Computed values

Calculations on rhombohedral ordered AlP$_{0.5}$Sb$_{0.5}$ (R3m, no. 160) (external pressure of 2 GPa) with r²SCAN yield a lowest ω$_{opt}$(Γ) (< 0 if imaginary) of 76.25 cm-1.
Calculations on a sheet of Sb2Se2Te (-3% biaxial strain in its plane) with SevenNet-0 (machine-learned potential) yield a lowest ω$_{opt}$(Γ) (< 0 if imaginary) of 34.77 cm-1.
Calculations on rhombohedral ZrMoCN (R3m, no. 160) with MACE-MPA-0 (machine-learned potential) yield a lowest ω$_{opt}$(Γ) (< 0 if imaginary) of 86.69 cm-1.
Calculations on rhombohedral ordered Mg$_{0.5}$Zn$_{0.5}$O (R$\bar{3}$m, no. 166) (-0.5% [11$\bar{2}$0] uniaxial strain) with GGA-PBEsol yield a lowest ω$_{opt}$(Γ) (< 0 if imaginary) of 108.0 cm-1, a ⟨ε$_{∞}$⟩ of 4.102 and a long-wavelength refractive index n$_{∞}$ averaged over polarisation directions of 2.025.
With Stillinger-Weber (force field), we obtain for monoclinic ordered ZnS$_{0.75}$Te$_{0.25}$ (Cm, no. 8) a lowest ω$_{opt}$(Γ) (< 0 if imaginary) of 83.41 cm-1.
With Stillinger-Weber (force field), we obtain for trigonal HgZn$_{2}$SeTe$_{2}$ (P3m1, no. 156) (external pressure of 2 GPa) a lowest ω$_{opt}$(Γ) (< 0 if imaginary) of 40.31 cm-1.
Calculations on trigonal CaAl$_{2}$Si$_{2}$ (P$\bar{3}$m1, no. 164) ((0001) in-plane biaxial strain of +3%) with GGA-PBE yield a lowest ω$_{opt}$(Γ) (< 0 if imaginary) of 102.7 cm-1.
Calculations on trigonal Mg$_{2}$ZnO$_{3}$ (P$\bar{3}$m1, no. 164) with r²SCAN yield a lowest ω$_{opt}$(Γ) (< 0 if imaginary) of 142.3 cm-1, a ⟨ε$_{∞}$⟩ of 3.457, a long-wavelength refractive index n$_{∞}$ averaged over polarisation directions of 1.859 and a n$_{e}$ − n$_{o}$ of -0.019.
Calculations on tetragonal In$_{2}$AlPAs$_{2}$ (I$\bar{4}$m2, no. 119) with PET-MAD-S 1.6 (machine-learned potential) yield a lowest ω$_{opt}$(Γ) (< 0 if imaginary) of 63.44 cm-1.
Calculations on orthorhombic ordered W$_{0.5}$Mo$_{0.5}$Se$_{2}$ (Pmma, no. 51) with PBE+D3(BJ) yield a lowest ω$_{opt}$(Γ) (< 0 if imaginary) of 28.00 cm-1.
Calculations on cubic SiC$_{7}$ (P$\bar{4}$3m, no. 215) ((001) in-plane biaxial strain of +2.4%) with MEAM (force field) yield a lowest ω$_{opt}$(Γ) (< 0 if imaginary) of 489.2 cm-1.
Calculations on Ge2ZrTiO6 (I4mm) with MACE-MPA-0 (machine-learned potential) yield a lowest ω$_{opt}$(Γ) (< 0 if imaginary) of -161.4 cm-1.
With SevenNet-l3i5 (machine-learned potential), we obtain for orthorhombic GaScAl$_{2}$O$_{6}$ (Imm2, no. 44) a lowest ω$_{opt}$(Γ) (< 0 if imaginary) of 90.29 cm-1.
With EAM (force field), we obtain for TaCoAl (Cmmm) (remark: doubtful: it relaxed to a cell whose proportions differ from the given one's by over 8%) a lowest ω$_{opt}$(Γ) (< 0 if imaginary) of 101.3 cm-1.
Calculations on GaLuO3 (R3c) with MACE-MPA-0+D3(BJ) (machine-learned potential) yield a lowest ω$_{opt}$(Γ) (< 0 if imaginary) of 125.0 cm-1.
Calculations on tetragonal Ba$_{2}$Sc$_{2}$MnO$_{6}$ (I4/mmm, no. 139) with PET-OMat-S (machine-learned potential) yield a lowest ω$_{opt}$(Γ) (< 0 if imaginary) of -221.2 cm-1.
Calculations on trigonal NiZnGe$_{2}$ (P$\bar{3}$m1, no. 164) with GGA-PBEsol yield a lowest ω$_{opt}$(Γ) (< 0 if imaginary) of 104.2 cm-1.
With PET-MAD-S 1.6 (machine-learned potential), we obtain for B2 RuAl (Pm-3m) (-0.5% biaxial strain in the (111) plane) a lowest ω$_{opt}$(Γ) (< 0 if imaginary) of 318.4 cm-1.
With DFT-LDA, we obtain for trigonal In$_{2}$AlAs$_{3}$ (P3m1, no. 156) a lowest ω$_{opt}$(Γ) (< 0 if imaginary) of 40.33 cm-1.
With PET-OMat-S (machine-learned potential), we obtain for rhombohedral ZnTiCO (R3m, no. 160) (+1.5% biaxial strain in (10$\bar{1}$0), no Poisson relaxation) a lowest ω$_{opt}$(Γ) (< 0 if imaginary) of 127.5 cm-1.
Calculations on orthorhombic ordered Hf$_{0.25}$Zr$_{0.75}$O$_{2}$ (Pmm2, no. 25) (+1.6% biaxial strain in (100), no Poisson relaxation) with PET-MAD-S 1.6+D3(BJ) (machine-learned potential) yield a lowest ω$_{opt}$(Γ) (< 0 if imaginary) of -50.96 cm-1.
Calculations on orthorhombic WRe$_{2}$ (Fmmm, no. 69) with GGA-PBEsol yield a lowest ω$_{opt}$(Γ) (< 0 if imaginary) of -35.47 cm-1.
With SevenNet-l3i5+D3(BJ) (machine-learned potential), we obtain for orthorhombic ordered In$_{0.5}$Ga$_{0.5}$P$_{0.5}$As$_{0.5}$ (Pmm2, no. 25) (+1.2% [010] uniaxial strain) a lowest ω$_{opt}$(Γ) (< 0 if imaginary) of 77.81 cm-1.
With GFN1-xTB (tight binding), we obtain for monoclinic In$_{2}$Ga$_{3}$AlP$_{6}$ (Cm, no. 8) a lowest ω$_{opt}$(Γ) (< 0 if imaginary) of 50.41 cm-1.